First-principles data

amorphous InGaZnO<sub>4</sub> (a-InGaZnO<sub>4</sub>), Zn atom (neighbours O at 1.93, 1.94 and 1.94 Å; H at 1.66 Å; nearest metal Zn at 2.80 Å; 1.66 Å from the defect) at an O vacancy with one H 2.4 Å away (charge -1; as H on metal; the missing O was bonded to 3 In and 1 Ga; the metals nearest to the vacant site are Ga at 1.4 Å, In at 1.9 Å, In at 2.1 Å, In at 2.5 Å and Ga at 3.4 Å) by r2SCAN ΔSCF (remark: not checked against measurements; a learned potential made the glass; it may ionize in a larger cell; metals trap two of the electrons, and in HSE06 such forms are almost never as stable as charge +1; without the cell's charged background, about 0.2 eV higher per unit of positive charge) => core-level Zn 2p binding-energy shift (relative to its element's mean in the defect-free film) -0.10 eV
AbA-BcB-CbC-stacked WS<sub>2</sub>/MoS<sub>2</sub>/WS<sub>2</sub> heterotrilayer (bottom layer first), stacking sequence read from the bottom up, capital letters denote anions, lattice-matched by strain by optB86b-vdW (remark: not checked against measurements; this method probably binds layers somewhat too strongly) => interlayer binding energy (per interface) 25.27 meV/Å²
hexacoordinate site on the (100) face of ScF<sub>3</sub>, reaction Sc(NMe2)* + F* + Ga(NMe2)3(g) → Sc(NMe2)2* + GaF(NMe2)2(g) at a top Sc atom (originally bonded to 6 F), cell area 1.62 nm² by r2SCAN+rVV10 (remark: not checked against measurements; a state may be metastable) => reaction energy of the ligand's uptake 0.61 eV
gaseous CoCp(C2Me2)(CO), name: (2-butyne)(carbonyl)(cyclopentadienyl)cobalt by r2SCAN-D4//ωB97X-D3(BJ) (remark: not checked against measurements; the double hybrid and the other functionals disagree) => vertical ionization energy 7.01 eV, adiabatic ionization energy 6.59 eV, adiabatic electron affinity (the anion is rearranged) 0.70 eV
RhAl [Pm-3m], in shear on (110) along [001], other stresses relaxed by r2SCAN meta-GGA (remark: this method missed its lab check; in r2SCAN an instability sets in before the peak) => ideal shear strength (first peak of the true stress) 17.9 GPa, ratio of the ideal strength to the shear modulus 0.145
H₂O₂ cleavage of the Al-N bond in AlCl₂(H₂O)-NHAl(OH)₂(H₂O), a cluster model of AlN, in aqueous solution, with the O-O bond of H₂O₂ left intact, plus 3 explicit H2O, etchant conc. 1 M, route beginning with attachment of the incoming group to the metal by ωB97M-V/SMD//B3LYP-D4 (remark: this method missed its lab check; includes the metal's uptake of water; the metal may hold too few waters; forms with a further bridge, which can be much lower, were left out) => electronic energy of the reactant complex relative to the separated reactants -97.9 kJ/mol, electronic energy of the first transition state relative to the separated reactants (Al-O forms and H transfer) -57.4 kJ/mol, electronic energy of the intermediate relative to the separated reactants (with the bond whole and a new group other than water on the metal) -82.4 kJ/mol, electronic energy of the second transition state relative to the separated reactants (Al-N breaks) -21.6 kJ/mol, electronic energy of the product complex relative to the separated reactants -125.1 kJ/mol
NbC [Fm-3m], N migration by the interstitial mechanism, under 1 bar of N2, as if the solution stayed dilute and no compound formed by r2SCAN + harmonic transition-state theory (remark: not checked against measurements; the defect's cell may have distorted, which slightly raises its energy; the barrier differs much at the rougher settings that chose the path) => log10 of the permeability in atoms/(m s) (100 °C) -45.4, log10 of the permeability in atoms/(m s) (400 °C) -17.1, log10 of the permeability in atoms/(m s) (800 °C) -3.9
CuAl2 [I4/mcm], randomly placed interstitial F atoms, 2.9 per 100 lattice sites by DFT (PBEsol) => shortest distance from F to the nearest F 4.01 Å, shortest distance from F to the nearest Cu 3.13 Å, shortest distance from F to the nearest Al 1.78 Å, shortest distance from Cu to the nearest Cu 2.41 Å, shortest distance from Cu to the nearest Al 2.46 Å, shortest distance from Al to the nearest Al 2.64 Å
gas-phase proton-transfer reaction ZrCl<sub>3</sub>I + HI → ZrCl<sub>2</sub>I<sub>2</sub> + HCl by r2SCAN-D4//ωB97X-D3(BJ) (remark: the same calculation in ωB97M-V missed its lab check on transition metals' reaction enthalpies) => reaction enthalpy at 298 K 14.8 kJ/mol
gas-phase proton-transfer reaction B(CH<sub>3</sub>)<sub>3</sub> + PH<sub>3</sub> → CH<sub>3</sub>B(CH<sub>3</sub>)PH<sub>2</sub> + CH<sub>4</sub> by transition-state theory with Eckart tunneling on CCSD(T)//ωB97X-D3(BJ) (remark: the same calculation in ωB97M-V missed its lab check on rates) => log10 of the rate constant in cm³ molecule⁻¹ s⁻¹ (100 °C, high-pressure limit) -30.9, log10 of the rate constant in cm³ molecule⁻¹ s⁻¹ (200 °C, high-pressure limit) -27.4, log10 of the rate constant in cm³ molecule⁻¹ s⁻¹ (300 °C, high-pressure limit) -24.9, log10 of the rate constant in cm³ molecule⁻¹ s⁻¹ (400 °C, high-pressure limit) -23.2
formation of HCO* and H* from HCHO* on the Ir(111) slab with Cp preadsorbed at a surface density of 1.9 nm⁻², A = 1.61 nm² by r2SCAN+rVV10//rev-vdW-DF2 (remark: the same calculation in rev-vdW-DF2 missed its lab check on clean surfaces' barriers; the layer has a lower arrangement that the search missed; any barrier to entering the layer is left out; the saddle is mainly another motion than the bond's breaking) => energy of the transition state relative to the gas-phase reactant -1.12 eV
reaction 1/2 [RhCl(PF3)2]2(g) + 1/6 SiH4(g) → Rh(s) + 2 PF3(g) + 1/6 SiCl2(g) + 2/3 HCl(g) by ωB97M-V with measured sublimation enthalpies (remark: this method missed its lab check) => reaction enthalpy at 298 K 0.61 eV